{"formula": "TiHf₂S₂Se₄", "sg": "P3m1, trigonal", "case": "neutral S_Se (site 1 of 4), supercell of 36 atoms", "xc": "rev-vdW-DF2", "near-Fermi-level density of states (DOS, window half-width ≈ 0.4 eV) [states/eV per atom]": 0.201}
{"formula": "Pd₆Ba₂BSb", "sg": "C2/m, monoclinic", "case": "neutral V_Ba, supercell of 30 atoms", "xc": "DFT (PBEsol)", "near-Fermi-level density of states (DOS, window half-width ≈ 0.4 eV) [states/eV per atom]": 0.504}
{"formula": "Sc₈Ge₃BiTe₄", "sg": "R3̄m, rhombohedral", "case": "Si_Ge, sublattice concentration 1/6", "xc": "DFT (PBEsol)", "near-Fermi-level density of states (DOS, window half-width ≈ 0.4 eV) [states/eV per atom]": 0.280}
{"formula": "ordered Ta₀.₇₅Nb₀.₂₅Co₂", "sg": "P4̄m2, tetragonal", "case": "neutral V_Ta (next to 12 Co and 4 Ta), supercell of 24 atoms", "xc": "r2SCAN meta-GGA", "near-Fermi-level density of states (DOS, window half-width ≈ 0.4 eV) [states/eV per atom]": 1.046, "spin polarization around the Fermi energy [%]": -13.85, "total spin moment per cell [Bohr magnetons]": 23.79, "highest spin moment of any atom [Bohr magnetons]": 1.600}